N dangling bond (backed by three Ga) near the interface of Si3N4 on the polar faces of GaN, 0.8 Å into the GaN from interface 2, the N face, (000-1), of GaN against Si3N4, total charge +1, reaction: N-H + H on an anion → bare N + H2 by HSE06 (remark: one path at one site in one model; a doubtful saddle; no saddle lies above both ends; a lower spin state wasn't relaxed; not checked against measurements) -> energy of the transition structure minus the summed energies of a lone neutral dangling bond, a gas-phase H2 molecule and a hole at the GaN VB maximum -0.17 eV
N dangling bond bonded to three Ga in the Al2O3/GaN(0001) interfacial region, 1.1 Å into the GaN from interface 2, the N face, (000-1), of GaN against Al2O3, total charge +1, reaction: among the atoms of N-H + H on an anion, a step that breaks N-H, Al-O, Al-O, Al-O and O-H and forms N-H, Al-O, O-Al, Al-O and O-H by HISS (remark: one path at one site in one model; a more direct path may be much lower; not checked against measurements) -> energy of the transition structure minus the summed energies of a lone neutral dangling bond, a gas-phase H2 molecule and a hole at the GaN VB maximum -2.80 eV